Formula, Space group, Case, Method, Remark, Result
NaSc2BiO6, R3, "neutral Bi vacancy, 40-atom cell", r²SCAN, -, net spin moment of the cell 5 μB; largest spin moment on one atom 0.774 μB
Ca2RhIn3, R-3m, "calcium-site titanium, 1 out of 8", HSE, doubtful, net spin moment of the cell 1.753 μB
HfZr2SnS8, P3m1, "sulfur-site antimony (site 1 of 8), 1 out of 24", r2SCAN+D3(BJ), "doubtful: the moment doesn't fit the electron count, so bands are partly filled on this k-mesh", net spin moment of the cell 0.750 μB; largest spin moment on one atom 0.213 μB
α-Si3N4, P31c, "silicon-site niobium (site 2 of 2), 1 out of 24", WC, -, net spin moment of the cell 1 μB
AlSiCN, P3m1, "silicon-site bismuth, 1 out of 18", GGA-PBEsol, -, net spin moment of the cell 0.978 μB; largest spin moment on one atom 0.173 μB
RbGeSbBr6, P312, "neutral lithium at an interstitial site, 27 atoms per supercell", AM05, -, net spin moment of the cell 1 μB
CaB2S4, Cc, "neutral boron on the sulfur site (site 2 of 4), 42 atoms per supercell", GGA-PBEsol, -, net spin moment of the cell 1 μB
Al2Ge2O7, P21/m, "neutral Ge vacancy (site 1 of 2), 44-atom cell", LDA, "doubtful: the run may have ended in a false, metastable or unconverged electronic or spin state", net spin moment of the cell 0.000 μB; largest spin moment on one atom 0.000 μB
MgMnPd14, P4/mmm, "neutral vacant palladium site (site 5 of 5), 32 atoms per supercell", r²SCAN, doubtful, net spin moment of the cell 13.9 μB
4M-YSeF, -, "selenium-site phosphorus (site 1 of 4), with 6.25% phosphorus", GGA-PBEsol, doubtful, net spin moment of the cell 0.333 μB; largest spin moment on one atom 0.154 μB
ScSeCl, -, "neutral Sc vacancy in a sheet, 36-atom cell", LDA, -, net spin moment of the cell 1 μB; largest spin moment on one atom 0.584 μB
CaGa4O7, C2/c, "gallium-site palladium (site 1 of 2), with 12.5% palladium", r2SCAN+D3(BJ)-ATM, -, net spin moment of the cell 1 μB; largest spin moment on one atom 0.510 μB
HfSn2SiO8, I-4m2, "neutral vacant hafnium site, 48 atoms per supercell", r2SCAN-L, -, net spin moment of the cell 4.008 μB; largest spin moment on one atom 0.366 μB
Mg6NiO8, Fm-3m, "neutral lithium at an interstitial site, 60 atoms per supercell", TASK, -, net spin moment of the cell 0.994 μB; largest spin moment on one atom 0.832 μB
Fe3GaSn2, P6/mmm, "neutral vacant tin site, 36 atoms per supercell", r2SCAN+rVV10, -, net spin moment of the cell 0.000 μB; largest spin moment on one atom 2.534 μB
Sn2Si5, C2/m, "silicon-site bismuth (site 2 of 5), 1 out of 30", HSE, doubtful, net spin moment of the cell 1 μB
ordered SnS1.5Se0.5, P3m1, "selenium-site bismuth (site 2 of 2), with 25% bismuth", LDA, doubtful, net spin moment of the cell 0.139 μB; largest spin moment on one atom 0.032 μB
H2CuSeO5, P-1, "neutral O vacancy (site 5 of 5), 36-atom cell", r²SCAN, -, net spin moment of the cell 4 μB; largest spin moment on one atom 0.743 μB
RbAmCO5, P63/mmc, "americium-site hafnium, 1 out of 6", GGA-PBEsol, -, net spin moment of the cell 19 μB; largest spin moment on one atom 3.214 μB
chalcopyrite MgSiAs2, I-42d, "Fe substituting for Si, 1 in 8", LDA, -, net spin moment of the cell 4 μB; largest spin moment on one atom 3.218 μB
CuBC4N4, P-43m, "Sc substituting for Cu, 1 in 4", r²SCAN, -, net spin moment of the cell 2 μB; largest spin moment on one atom 0.551 μB
ordered W0.75Mo0.25Se0.75Te1.25, P3m1, "tungsten-site vanadium (next to 6 Se), 1 out of 9", SOGGA11, doubtful, net spin moment of the cell 0.156 μB; largest spin moment on one atom 0.073 μB
RuAl2, I4/mmm, "ruthenium-site zirconium, 1 out of 9", mBEEF, "doubtful: the moment doesn't fit the electron count, so bands are partly filled on this k-mesh", net spin moment of the cell 1.829 μB; largest spin moment on one atom 0.671 μB
FeSi-type RuGe, -, "germanium-site tellurium, 1 out of 16", EV93, "doubtful: a missing or small moment may come from starting with too little spin, or none", net spin moment of the cell 0.034 μB; largest spin moment on one atom 0.005 μB
Mg3BN3, P4/mmm, "magnesium-site rhenium (4-fold site), 1 out of 24", GGA-PBEsol, "doubtful: the moment doesn't fit the electron count, so bands are partly filled on this k-mesh", net spin moment of the cell 1.325 μB; largest spin moment on one atom 0.608 μB
α-B, R-3m, "substitutional oxygen impurity (7-fold site), 1 out of 48", GGA-PBEsol, -, net spin moment of the cell 1 μB; largest spin moment on one atom 0.185 μB
triclinic CuWO4, -, "tungsten-site chromium, 1 out of 4", r2SCAN+rVV10, not the ground state, net spin moment of the cell 4 μB; largest spin moment on one atom 0.719 μB
SnGe2C, P-6m2, "neutral vacant tin site, 32 atoms per supercell", LDA, "doubtful: the moment doesn't fit the electron count, so bands are partly filled on this k-mesh", net spin moment of the cell 0.745 μB; largest spin moment on one atom 0.080 μB
wolframite-type ScTaO4, -, "scandium-site platinum, with 25% platinum", mTASK, -, net spin moment of the cell 1 μB; largest spin moment on one atom 0.634 μB
MoSSe, P3m1, "molybdenum-site iron (next to 3 S and 3 Se), 1 out of 12", LDA, -, net spin moment of the cell 2 μB; largest spin moment on one atom 1.825 μB
TiGeO4, Pmmm, "oxygen-site nitrogen (next to 1 Ge and 2 Ti), 1 out of 24", r²SCAN, -, net spin moment of the cell 1 μB; largest spin moment on one atom 0.679 μB
LaTlSe2, R-3m, "neutral selenium on the thallium site, 28 atoms per supercell", GGA-PBEsol, -, net spin moment of the cell 3 μB